- strontium zirconate in P4mm, no. 99: PBE structural energy difference relative to the Pm-3m form -3.59 meV atom⁻¹
- ZrNbN2 in P-6m2: SevenNet-l3i5 (machine-learned potential) average volume per atom 11.5 Å^3/atom